{"formula": "Y2CoAgSb2", "sg": "R3m, rhombohedral", "xc": "PET-MAD-S 1.6 (machine-learned potential)", "volume [Å³ per atom]": 23.2}
{"formula": "Sn2GeSiO8", "sg": "P2/m", "xc": "optB88-vdW", "hole mass (harmonic mean over directions) [m_e]": 1.479}